r²SCAN+rVV10 run on bare Mo(110) surface, reaction MoCl5 → MoCl4* + Cl* at a full inhibitor layer of butylamine (bound by BuNH2 → C4H10N* + ½ H2; 5.9 per nm²), less one molecule per cell,, 1.54 nm² cell finished: d_short(Mo-Cl) of the reacting pairs at the TS = 3.23 Å, longer of the two reacting Mo-Cl distances at the TS = 3.48 Å, transition-state Mo–Mo distance between the reacting atoms = 2.94 Å
optB88-vdW//rev-vdW-DF2 run on an adlayer of Me-amd on Al/Sc-terminated Al3Sc(111), 2.03 nm² cell, Me-amd: N,N'-dimethylacetamidinate (remark: not checked against measurements; a forced packing, past saturation) finished: coverage-dependent average formation energy per adsorbate, θ = 4.4 nm⁻², relative to CH₄, NH₃ and H₂ in the gas phase = 3.70 eV
scalar-relativistic MP2 run on an isolated pair of neutral H and Pt atoms, lowest electronic state found, relative to the separate atoms (remark: not checked against measurements; lacks spin-orbit coupling, which matters here) finished: E_int at R = 1 Å = 3.735 eV, E_int at R = 1.1 Å = 0.110 eV, E_int at R = 1.2 Å = -1.953 eV, E_int at R = 1.3 Å = -3.031 eV
r²SCAN ΔSCF on r²SCAN+rVV10 geometries run on hydroxylated monoclinic HfO2(-111), with 2.3 terminal OH and 2.3 bridging OH per nm², O atom (in C9H17HfN2O3; bonded to O and C; one of 2 alike) of the adsorbed product of the step O-Hf(C5H5)(NMe2)2* + O3 → O-Hf(NMe2)2(C5H5O3)* (earlier: HfCp(NMe2)3 binds at O-H and loses NMe2 as HNMe2), coverage 0.76 per nm² (remark: its lab check passed, but had no case like this; the product may have lower forms; less sure, as electrons probably drifted into a level that the hole pulls down) finished: O 1s XPS peak position on a binding-energy scale zeroed at the adsorbate-free surface's vacuum level and calibrated with one measured line = 538.41 eV, O 1s CLS relative to the substrate component = 3.20 eV, core-hole screening contribution to the O 1s BE shift relative to the substrate signal = 1.01 eV
transition-state theory on RPBE//r²SCAN+rVV10 run on otherwise hydrogen-covered (0001) face of 4H-SiC with bilayer steps, reaction SiCl3CH3(g) → SiCl2CH3* + Cl* (dissociative adsorption; SiCl2CH3 goes to the C atom and Cl to the Si atom) at an atom of a step's edge and a top atom bonded to it (bare C and bare Si), 2.62 nm² cell (remark: r2SCAN+rVV10 missed its lab check on barriers) finished: log10 of the reaction rate per free site in s⁻¹ from the gas at 1 Torr and 1100 °C = -2.8, log10 of the reaction rate per free site in s⁻¹ from the gas at 1 Torr and 1350 °C = -2.2, log10 of the reaction rate per free site in s⁻¹ from the gas at 1 Torr and 1600 °C = -1.8
RPBE//r²SCAN+rVV10 run on Br-covered Cu(110) at a coverage of 11.2 Br atoms/nm², starting from the clean surface, reaction 1/2 Br2(g) → Br(surface), 0.72 nm² cell (remark: r2SCAN+rVV10 missed its lab check; a rebuilt layer, which a real surface needn't reach) finished: coverage-averaged reaction energy, 0 → this coverage = -1.03 eV, average reaction energy from 8.4 per nm² to this coverage = -0.59 eV
rev-vdW-DF2 run on N₂H₄* → 2 NH₂* on W(110) finished: N–N separation in the transition state of the bond undergoing scission = 1.78 Å, abs(ν_imag) at the TS, rigid slab = 575 1/cm, net Bader charge on the adsorbate in the activated complex = -0.19 e, ZPE correction to the forward barrier = -0.10 eV
r²SCAN+rVV10 run on fluorinated w-ZnO(0001) slab (bridging F: 5.6 nm⁻²) with 0.9 HF nm⁻² adsorbed, 1.08 nm² cell (remark: a rebuilt layer, which a real surface needn't reach; from a provisional projection; the polar slab has an unscreened field) finished: bond-averaged H-O ICOHP for added H atoms with O coordination number 1 = -9.32 eV, mean ICOBI per H–O bond, added H with 1 O neighbours = 0.80
ωB97M-V//ωB97X-D3(BJ) run on gaseous SeH(vinyl), name: hydrido(vinyl)selenium (remark: the ion is at best metastable) finished: Se 4p character of the excess-electron orbital in the relaxed anion = 44 %, C 2p character of the excess-electron orbital in the relaxed anion = 34 %, C 2s character of the excess-electron orbital in the relaxed anion = 11 %, H 1s character of the excess-electron orbital in the relaxed anion = 6 %, root-mean-square orbital radius r_rms of the excess electron (relaxed anion) = 2.1 Å
transition-state theory on HSE06-D3(BJ)//r²SCAN+rVV10 run on a-TiO₂ with an OH site density of 4.1 sites/nm², trimethoxy(propyl)silane adsorbed, 1.46 nm² cell (remark: not checked against measurements; one patch of a glass that a learned potential made) finished: activation energy for molecular desorption from the Arrhenius equation at 250 °C = 1.38 eV, 150 °C rate constant for desorption as the intact molecule, as log10(k/s⁻¹) = 4.0, 250 °C rate constant for desorption as the intact molecule, as log10(k/s⁻¹) = 7.2, 350 °C rate constant for desorption as the intact molecule, as log10(k/s⁻¹) = 9.3, 450 °C rate constant for desorption as the intact molecule, as log10(k/s⁻¹) = 10.8
ωB97M-V//ωB97X-D3(BJ) run on the gas-phase dissociative electron attachment e⁻ + GaMe3(OMe2) → GaMe2(OMe2) + CH3⁻ (remark: not checked against measurements) finished: minimum energy thermochemically required for the reaction at 0 K = 3.30 eV
PBEsol + Landauer transport run on B20 CoSi(001) / 7 atomic planes of Ti-terminated rock-salt TiN(111) / B20 CoSi(001) junction, listed from the bottom up, matched at 5:12:5 surface cells, strained by up to 2.4%, each crystal's close-packed rows turned from the last one's by 7° then 7° (remark: the same calculation in r2SCAN missed its lab check on sharp joins of pure metals; an idealized interface; may not be converged; sensitive to the cell, as the crystal has few channels; its magnetic state is unsure) finished: RA_↑ = 94.6 fΩ m², spin-down channel area-specific resistance = 94.4 fΩ m²
r²SCAN+rVV10 run on pristine Ru(0001), C atom (in C10H10ClHf; bonded to H, 2 C and Hf, and to Ru of the surface; one of 2 alike) of reacted HfCp2Cl2 (split into C10H10ClHf (on Ru) and Cl (on Ru)), coverage 0.99 per nm² (remark: other products may be lower) finished: d(C–H) = 1.13 Å, smallest bonded C–C distance = 1.42 Å, d_max(C–C) = 1.43 Å, d(C–Hf) = 2.56 Å, carbon–ruthenium bond distance to the surface = 2.44 Å, height relative to the topmost heavy atom of the surface before adsorption = 2.4 Å
harmonic transition-state theory on rev-vdW-DF2 run on Mo(NH₂)Cl₂* dissociation to Mo(NH₂)Cl* and Cl* on the Mo/N termination of β-Mo₂N(001) (remark: this method missed its lab check on barriers) finished: log10 of the forward rate coefficient in s⁻¹ at 200 °C = 12.2, log10 of the forward rate coefficient in s⁻¹ at 300 °C = 12.3, log10 of the forward rate coefficient in s⁻¹ at 400 °C = 12.4
ωB97M-V//ωB97X-D3(BJ) run on gaseous Mo(CO)3(PH3)⁻, anion of: tricarbonyl(phosphine)molybdenum finished: ground-state spin multiplicity (2S + 1) = 2
HSE06 on r²SCAN+rVV10 geometries run on wurtzite GaN with La on 16.7% of the cation sites, (0001) film at +2% biaxial strain, one quasi-random Ga40La8N48 cell, lowest unconstrained path found for polarization reversal in 48 formula units finished: calculated band gap (at the transition state) = 2.32 eV
ωB97M-V/SMD//B3LYP-D4 run on the second intermediate in the aqueous cleavage of the Si-N bond of Si(NH2)2(OH)-NHSiH3 (a cluster model of silicon nitride) by water (helped by F⁻), 3 further explicit waters, etchant at 1 mol/L, associative path; at this point: adduct finished: Si–N(leaving group) Wiberg bond index = 0.73, net atomic charge of the silicon centre from intrinsic atomic orbitals = 1.76 e, intrinsic atomic orbital (IAO) charge of the departing nitrogen = -1.19 e
rev-vdW-DF2 run on the reaction CH3CO* → CH2CO* + H* on Si-terminated IrSi(011) (axes b < a < c) (remark: not checked against measurements) finished: reaction energy with each species adsorbed separately = 0.30 eV
PBE0-D3(BJ)/SMD//B3LYP-D4 run on HF-assisted hydrolysis of the B–F bond of [B(OH)₂F-F]⁻ in aqueous solution, 3 further explicit waters, etchant at 1 mol/L, dissociative path (remark: this method missed its lab check) finished: maximum Gibbs energy rise from the reactants or any minimum to a later transition state at 25 °C = 59.0 kJ/mol, log10 of the per-bond transition state theory rate in s⁻¹ at 25 °C in 1 M etchant = 2.5
ωB97M-V/C-PCM//B3LYP-D4 run on aqueous cleavage of the Si-C bond of Si(OH)3-CH2Cl (a cluster model of a low-k film, as made or after a plasma) by OH⁻, 3 further explicit waters, etchant at 1 mol/L, associative path (remark: this method missed its lab check; the change with temperature is unreliable) finished: log10 of the per-bond transition state theory rate in s⁻¹ at 80 °C in 1 M etchant = 0.0
r²SCAN+rVV10 run on oxygen-deficient ferroelectric o-phase ZrO₂ (Pca2_1), uncompensated, O-site vacancy fraction 3.12%, (111) film at 0% biaxial strain, Zr32O62 cell, single domain, axis 1 the long one and 3 along the polarization as counted from fluorite (remark: not checked against measurements) finished: stiffness tensor element c44 = 87 GPa, stiffness tensor element c55 = 91 GPa, stiffness tensor element c66 = 127 GPa
r²SCAN on HSE06 geometries run on β-N₄Si₃, Zn replacing Si, charge -1, spin 1/2, about Cs symmetry, nucleus: Si with 4 N at 1.65 to 1.77 Å, 3.5 Å from the atom with the most spin, mean of 2 alike finished: net spin within the atom's Voronoi cell = 0.001 electrons
r²SCAN+rVV10 run on pristine RuAl(110), I atom (bonded to 2 Ru of the surface) of reacted HI (split into I (on Ru) and H (on Ru)), coverage 1.00 per nm² (remark: other products may be lower) finished: iodine–ruthenium bond distance to the surface = 2.70 Å, height relative to the topmost heavy atom of the surface before adsorption = 2.3 Å
PBE0-D3(BJ) run on gas-phase reaction CoCp(CO)2 → Co(CO)2 + Cp (remark: not checked against measurements) finished: bond dissociation energy at 298 K (as an enthalpy) = 330.3 kJ/mol, reaction entropy change at 298 K, 1 bar = 192 J/(mol K)